Simulation summary

At the r2SCAN meta-GGA level, an O atom (bonded to 2 Ga and 1 Zn; 2.70 Å from the defect) at an O vacancy holding one H (charge +1; as H on metal; the missing O was bonded to 2 In, 1 Ga and 1 Zn; nearest metals In at 2.0 Å, Zn at 2.2 Å, In at 2.8 Å, Ga at 3.3 Å and Ga at 3.5 Å) in InGaZnO4 quenched into the amorphous state at 270 K ps⁻¹ (remark: not checked against measurements; a learned potential made the glass; includes a lasting rearrangement of the glass; without the cell's charged background, about 0.2 eV higher per unit of positive charge; with the core hole its sign may differ) shows an initial-state O 1s core-level shift (CLS) from the mean O binding energy in the defect-free film of 0.10 eV and an initial-state O 1s core-level binding energy shift relative to the same atom in the defect-free structure of -0.16 eV.